Compound; Space group; measured; Theory; Remark; net spin moment [Bohr magnetons per atom]
H3 Li1 Mg1; Cmcm, no. 63; -; r2SCAN meta-GGA; -; 0.00
MgV2Se3; P63/mmc; -; r²SCAN+rVV10; -; 0.00
Ga3C; P-1; -; r2SCAN meta-GGA; -; 0.00
Ga1 O6 Sc2 Ti1; R-3, no. 148; -; HSE06 hybrid DFT; -; 0.00
ErFe3N4; P4/mmm; -; r2SCAN meta-GGA; 4f moments left out; 0.00
Cu1 Mn1 O4 Si1; Pnma, no. 62; -; r²SCAN+U; the magnetic order is undecided; 0.57
Ca2 O6 Re1 Ti1; P-1, no. 2; -; r2SCAN meta-GGA; -; 0.00
Ba1 Ge1 Mg1; P4/nmm, no. 129; -; r2SCAN meta-GGA; -; 0.00
F14 Na5 V3; P4/mnc, no. 128; F14 Na5 V3 (chiolite): saturation moment per atom = 0.0882 μB (4.2 K); r²SCAN+U; the magnetic order is undecided; 0.00
zirconium germanate (ZrGeO₄); I4₁/a, no. 88; -; HSE06 hybrid DFT; -; 0.00
W3Ge2; P4/mmm; -; r2SCAN meta-GGA; -; 0.00
Ag3 As1 Sn6; Pmc2₁, no. 26; -; r2SCAN meta-GGA; -; 0.00